DFT results

Au₃Pd overlayer on Os(0001) (+1% strain, 150 °C) by PBE → d-band centre position Ed -3.81 eV, lowest exchange energy Eex with the second layer 1.59 eV, E_ads,CO -0.890 eV, M-CO stretch of top-site CO 391 cm^-1, CO surface coverage 0.014 ML
Rh3Au/Rh(111) at +2% strain, 200 °C by PBE → d-band centre position Ed -1.80 eV, lowest exchange energy Eex with the second layer 0.93 eV, C–O stretch frequency of on-top CO 2028 cm^-1, T_des 547 K, CO surface coverage 0.50 ML
Ru₃Ge overlayer on Ru(0001) (−2% strain, 200 °C) by PBE → d-band centre position Ed -1.62 eV, lowest exchange energy Eex with the second layer 1.62 eV, E_ads,CO -1.78 eV, CO surface coverage 0.50 ML
Rh/Ir(111) slab with an applied strain of +1% by RPBE → d-band centre position Ed -1.75 eV, lowest exchange energy Eex with the second layer 0.11 eV